At the B3LYP-D4/C-PCM level, the third transition state in the aqueous cleavage of the Si-N bond of SiF3-NHSiH3 (a cluster model of silicon nitride) by H2PO4⁻ (3 further explicit waters, etchant at 1 mol/L, associative path; at this point: Si-O forms and H transfer) shows a Si-N distance (bond to the leaving group) of 1.935 Å, a magnitude of the imaginary frequency of 86 cm-1, a Si-O distance (forming bond) of 3.011 Å and an angle between the forming bond and the bond to the leaving group of 92 degrees. According to optB88-vdW//r2SCAN+rVV10, the reaction [C2H5O]* + MoO2Cl2 → Cl* + [C2H5O]MoO2Cl at a full inhibitor layer of ethanol (bound by EtOH + OH* → C2H5O* + H2O; 3.4 per nm²) on amorphous WO₃ surface bearing 4.1 OH groups per square nanometer, a model of the native oxide on W metal (slab cell with a surface area of 1.46 nm²) (remark: not checked against measurements; from a constrained structure, not a true saddle; one patch of a glass that a learned potential made; the products lie above the transition state) has a transition-state energy (relative to the separated reactants) of 1.09 eV. At the LAK on r2SCAN geometries level, an O atom (bonded to 2 In and 1 Ga; to 3 In and 1 Ga without the defect; 3.45 Å from the defect) at interstitial H (charge -1; as a hydroxyl; nearest metals Zn at 2.4 Å, Ga at 2.4 Å, Ga at 2.8 Å, Ga at 3.4 Å and Ga at 3.6 Å) in amorphous InGaZnO4 (cooled at 270 K/ps) (remark: such values missed their lab check; a learned potential made the glass; metals trap two of the electrons, and in HSE06 such forms are almost never as stable as charge +1; includes a lasting rearrangement of the glass) shows a quadrupole coupling C_Q of ¹⁷O of 4.13 MHz. At the HSE06-D3(BJ)//r2SCAN+rVV10 level, the reaction Si-H* + HfI4 → Si-HfI3* + HI on Si(100)-(2×1):H with one H per dimer atom (slab cell with a surface area of 1.18 nm²) (remark: not checked against measurements) shows a reaction energy (from the separated reactants to the adsorbed products) of 0.33 eV, a reaction energy (from the separated reactants to the separated products) of 0.86 eV and a desorption energy of the gaseous product of 0.53 eV.